Zr2SnC MAX phase (P63/mmc, No. 194) by r2SCAN → dω_max/dP 4.7 cm-1/GPa, mode Grüneisen parameter of the highest-frequency phonon 1.16, lowest Grüneisen parameter among modes from 50 cm-1 upward 0.88, elastic bulk modulus 136 GPa
TiNbMo (P3m1, No. 156) by r2SCAN → a-axis resistivity at 300 K 36 μΩ·cm, ρc(300 K) 22 μΩ·cm
Rb2YPuO6 (Fm-3m), at 300 K by r2SCAN → ω at 50% κph accumulation (100 nm grains) 86 cm⁻¹, ω at 90% κph accumulation (100 nm grains) 315 cm⁻¹
Mg3InGaO6 (R3m, No. 160), 300 K by r2SCAN → a-axis lattice thermal conductivity 29 W/m-K, phonon thermal conductivity along b 29 W/m-K, phonon thermal conductivity parallel to c 11 W/m-K